Simulation summary

CaMg2Sb2 (space group P-3m1), -1.2% biaxial strain in the (10-10) plane
functional: DFT-PBEsol
remark: doubtful
ε(0): 16.5